At the DFT (r2SCAN) level, trigonal As2 Cr2 Sr1 in P3̄m1 shows an average volume per atom of 23.1 Å³ per atom.

According to DFT (r2SCAN), orthorhombic Ge1 Mn2 Nb4 in Cmmm has an average volume per atom of 16.0 Å³ per atom.

According to DFT (r2SCAN), orthorhombic Hf2 Si3 in Pmmn has an average volume per atom of 16.5 Å³ per atom.

At the DFT (r2SCAN) level, Al2ZrN3 in R3m shows an average volume per atom of 11.2 Å³ per atom.

At the DFT (r2SCAN) level, tetragonal Au2 Cs2 Sn1 in I4̄2d shows an average volume per atom of 37.7 Å³ per atom.

At the DFT (r2SCAN) level, monoclinic Ga1 S3 Sr1 in C2 shows an average volume per atom of 23.9 Å³ per atom.

According to DFT (r2SCAN), rhombohedral Ga1 Sn5 Sr1 in R3̄m has an average volume per atom of 32.9 Å³ per atom.

According to DFT (r2SCAN), monoclinic Se5 Sn2 Sr1 in C2/m has an average volume per atom of 29.0 Å³ per atom.

At the DFT (r2SCAN) level, hexagonal Mn12 Nb2 Ti3 Zr1 in P6̄2m shows an average volume per atom of 14.8 Å³ per atom.

According to DFT (r2SCAN), monoclinic C1 Mo3 Ta3 in P2₁/m (non-spin-polarized) has an average volume per atom of 15.3 Å³ per atom.

According to DFT (r2SCAN), cubic B6 Co12 Ni10 V1 in Fm3̄m has an average volume per atom of 9.6 Å³ per atom.

According to DFT (r2SCAN), SrBS3 in P-1 (no spin) has an average volume per atom of 22.7 Å³ per atom.

According to DFT (r2SCAN), rhombohedral MnO₃ (manganese(VI) oxide) in R3̄c has an average volume per atom of 9.5 Å³ per atom.

At the DFT (r2SCAN) level, MgMn2B4 in Immm shows an average volume per atom of 8.9 Å³ per atom.

At the DFT (r2SCAN) level, monoclinic Mn1 Pd1 Pt1 in Pm shows an average volume per atom of 14.8 Å³ per atom.

At the r2SCAN+U level, tetragonal Ba3 Ni2 O5 in P4/mmm shows an average volume per atom of 18.8 Å³ per atom.

At the DFT (r2SCAN) level, orthorhombic C2 S1 Ti5 in Pmmn shows an average volume per atom of 13.6 Å³ per atom.

According to DFT (r2SCAN), hexagonal Cr4 Sb5 V1 in P6₃/mmc has an average volume per atom of 20.9 Å³ per atom.

According to DFT (r2SCAN), orthorhombic Al2 Co1 in Pnma has an average volume per atom of 12.8 Å³ per atom.

According to r2SCAN+rVV10, tetragonal F6 K4 Mg2 O6 Os1 Ta1 in I4/mmm has an average volume per atom of 12.3 Å³ per atom.

According to r2SCAN+U, orthorhombic F1 Li2 Mn1 O4 V1 in Pnma has an average volume per atom of 11.4 Å³ per atom.

According to DFT (r2SCAN), monoclinic Cr1 Ni1 Si2 in P2₁ has an average volume per atom of 11.4 Å³ per atom.

At the r2SCAN+rVV10 level, monoclinic Bi3 Pd5 Sc2 in Pm shows an average volume per atom of 20.8 Å³ per atom.

At the DFT (r2SCAN) level, trigonal La3 Ru7 in P321 shows an average volume per atom of 19.9 Å³ per atom.

At the DFT (r2SCAN) level, TiV4CrGa2 in P42/mcm shows an average volume per atom of 14.3 Å³ per atom.

At the r2SCAN+rVV10 level, trigonal Cu1 S4 Sb1 Ti1 in P3m1 shows an average volume per atom of 19.8 Å³ per atom.

According to r2SCAN+rVV10, trigonal Bi1 O6 Sn1 Y1 in P321 has an average volume per atom of 13.3 Å³ per atom.

At the DFT (r2SCAN) level, trigonal N4 Sc2 Zn3 in P3m1 shows an average volume per atom of 11.4 Å³ per atom.

According to DFT (r2SCAN), Nb7Ru5In6Sn9 in Pmm2 (no spin) has an average volume per atom of 22.7 Å³ per atom.

At the hybrid DFT (HSE06) level, Fe3GaO6 in R3 shows an average volume per atom of 10.0 Å³ per atom.

According to hybrid DFT (HSE06), tetragonal Al2 O6 W1 in P4₂/mnm has an average volume per atom of 9.6 Å³ per atom.

At the r2SCAN+rVV10 level, Cu2AsF in Cmcm shows an average volume per atom of 14.4 Å³ per atom.